{"compound": "LaTaCuSi", "space_group": "C2/m", "method": "r²SCAN", "density [g/cm³]": 8.68, "energy relative to the most stable decomposition products [meV atom⁻¹]": 257, "cohesive energy per atom [eV atom⁻¹]": 5.38, "electronic DOS g(EF) [per eV per atom]": 0.64}
{"compound": "BaV2O2F8", "space_group": "P-1, triclinic", "method": "HSE06", "theoretical energy gap [eV]": 5.7}
{"compound": "Tl2WO6", "space_group": "Pbca, orthorhombic", "method": "r²SCAN", "magnetization M [μB/atom]": 0.0}
{"compound": "Th2WSiN6", "space_group": "R-3", "method": "HSE06", "theoretical energy gap [eV]": 1.6}
{"compound": "ScMoO4F", "space_group": "P4/nmm", "method": "G0W0 with the Bethe-Salpeter equation (from r2SCAN)", "theoretical optical band gap (G0W0-BSE) [eV]": 4.60, "lowest direct excitonic transition energy from G₀W₀ and the Bethe–Salpeter equation [eV]": 4.60, "theoretical binding energy of the exciton associated with the optical gap [eV]": 1.22}
{"compound": "TiVF6", "space_group": "Fm-3m, cubic", "method": "r²SCAN", "density [g/cm³]": 3.00, "energy relative to the most stable decomposition products [meV atom⁻¹]": -43, "cohesive energy per atom [eV atom⁻¹]": 5.34}
{"compound": "LaGeO2(PO4)", "space_group": "P2_1/c, monoclinic", "method": "r2SCAN+rVV10", "volume per atom [A^3/atom]": 12}
{"compound": "Y2Ti2Si3", "space_group": "Cmcm, orthorhombic", "method": "r²SCAN", "formation energy per atom [eV atom⁻¹]": -0.7}
{"compound": "Ba2ZnCoO4", "space_group": "P3121", "method": "r2SCAN+U", "volume per atom [A^3/atom]": 17}
{"compound": "suredaite (PbSnS3)", "system": "(102) surface plane", "method": "r2SCAN+rVV10", "E_surf [J m⁻²]": 0.4}
{"compound": "Co3Rh5", "space_group": "P6_3/mmc, hexagonal", "method": "GGA-PBEsol", "remark": "the magnetic order is undecided", "largest site-resolved magnetic moment [μB]": 1.91, "volume magnetization μ0M [T]": 0.00, "abs(P(EF)) [%]": 0.00, "energy advantage of parallel spin alignment over the best alternative arrangement [meV per magnetic atom]": -5}
{"compound": "Mg6CoFe17O31N", "space_group": "P1, triclinic", "method": "r²SCAN", "shear modulus G [GPa]": 73, "Young modulus [GPa]": 193}